Hf<sub>4</sub>Ta<sub>2</sub>PbB<sub>8</sub>Bi (Imm2, No. 44) | r²SCAN | volume: 13.9 Å³ per atom
Cu2HgSnTe4 (Cmcm) | r2SCAN+rVV10 | volume: 31.3 Å³ per atom
CuLuO<sub>2</sub> (R-3m, No. 166) | r²SCAN | volume: 14.5 Å³ per atom
Be<sub>3</sub>Hf<sub>2</sub>Ca (R-3m, No. 166) | r²SCAN | volume: 18.6 Å³ per atom